Nb2Ru6B in Fm-3m | SCAN+rVV10 | volume per atom 13.5 Å^3/atom
Ta3Ni in P4/mmm | GGA-PBEsol (remark: doubtful) | density of electronic states g(E) within roughly 0.2 eV on either side of the Fermi level 0.960 states/eV per atom | Fermi velocity averaged over the Fermi surface 2.898 10⁵ m/s
Ga4NP2Sb in P-4m2 | TPSS | formation energy per atom -0.13 eV/atom
Ru3Zn in P-6m2 | GGA-PBEsol | calculated energy band gap 0.00 eV
Ca3MgPAsI2 in Pm | PET-MAD-S 1.6+D3(BJ) (machine-learned potential) | G_VRH 20.69 GPa | Hill-averaged Young's modulus 51.39 GPa | largest normal-mode wavenumber at the simulation cell's Brillouin-zone center 311.3 cm^-1 | alloy formation enthalpy from the P2/m parent compounds Ca4PAsI2 and Mg4PAsI2 -23.08 meV atom⁻¹ | VRH Poisson's ratio 0.242 | longitudinal wave velocity of the polycrystalline aggregate 4.082 km s⁻¹
TiNi2Pt2 in C2/m | HSE | density of electronic states g(E) within roughly 0.4 eV on either side of the Fermi level 0.746 states/eV per atom | G_VRH 70.21 GPa | Hill-averaged Young's modulus 191.1 GPa | largest normal-mode wavenumber at the simulation cell's Brillouin-zone center 224.9 cm^-1 | alloy formation enthalpy from the I4/m parent compounds TiNi4 and TiPt4 -73.08 meV atom⁻¹ | VRH Poisson's ratio 0.361
Ag2ScGaSSe3 in P1 | r²SCAN-L (remark: doubtful) | m_e* 0.91 mₑ
B19′ NiTi, uniaxial strain ε = -2% along [100] | r²SCAN | calculated energy band gap 0.00 eV; vs lab value: unstrained NiTi (martensite, P21/m): band gap 0 eV (metallic, no gap)
Ni6SnAs in P4/mmm | SCAN (remark: doubtful: it includes the strain energy of another functional's geometry) | formation energy per atom -0.16 eV/atom
alpha-TiPd | HSE | density of electronic states g(E) within roughly 0.2 eV on either side of the Fermi level 0.782 states/eV per atom | Fermi velocity averaged over the Fermi surface 3.858 10⁵ m/s
MnPt5 in Cmmm | LDA (remark: doubtful: it includes the strain energy of another functional's geometry) | formation energy per atom -0.12 eV/atom
AgCu2AsTe4 in I-42m, biaxial ε_∥ = -0.8%, (001) plane | PET-OMAD-S (machine-learned potential) | lowest zone-centre optic mode frequency (negative when imaginary) 31.17 cm^-1